Calculated properties

cubic perovskite BaVO3, (110)-oriented surface, outermost layer half a layer of O, subsurface BaVO; r2SCAN meta-GGA; direction-averaged surface stress (tensile positive) -0.8 N/m
Sr4AgF10 (space group R-3m), (01-18)-oriented surface, outermost layer F, subsurface Sr, from the bulk band edges; HSE06 hybrid DFT; conduction band minimum below the vacuum level 5.2 eV
CoTi2O2(PO4)2 (space group P21/c); r2SCAN+U; atomic volume 12 Å³ per atom
Ni2Ge(BO3)2 (space group R-3), (01-15)-oriented surface, outermost layer O, subsurface NiBO2; r2SCAN+U+rVV10; occupied surface-state level above the bulk VBM 0.28 eV; lowest empty surface level below the bottom of the conduction band 0.81 eV; direction-averaged surface stress (tensile positive) -0.3 N/m